First-principles data

When the etch step (*O)2SiF2 + FNO(g) → (*O)SiF3 + *ONO (FNO breaking the Si-O back bond; once the site has reacted with 1 HF) on F-terminated α-cristobalite SiO$_2$(101) (4.9 F nm⁻²) (supercell cross-section 1.63 nm²) is calculated with rev-vdW-DF2//r2SCAN+rVV10 (remark: r2SCAN+rVV10 missed its lab check on barriers; a lower path may exist), the activation energy from the adsorbed state is 0.49 eV, the transition-state energy relative to the separated reactants is 0.34 eV, the back-reaction barrier is 0.51 eV and the overall energy barrier (largest rise from any state to a later one) is 0.49 eV.
When an O atom (bonded to 2 Ga and 2 Zn; 3.80 Å from the defect) at an O vacancy (charge 0; the missing O was bonded to 1 In, 2 Ga and 1 Zn; nearest metals Ga at 1.5 Å, Ga at 1.7 Å, Zn at 2.2 Å, In at 2.4 Å and Ga at 3.5 Å) in amorphous InGaZnO$_4$ (a-InGaZnO$_4$) is calculated with DFT (r2SCAN) (remark: not checked against measurements; a learned potential made the glass; with the core hole its sign may differ), the initial-state chemical shift of the O 1s binding energy from its mean in the defect-free film is 0.69 eV and the initial-state O 1s core-level shift (CLS) from the same atom's binding energy in the pristine structure is 0.12 eV.